DFT results

Crystal  Space group  Theory  ΔHf [eV atom⁻¹]
Sc₃Zr₃VBi₂ intermetallic  P6̄2m  PET-OMat-S (machine-learned potential)  -0.2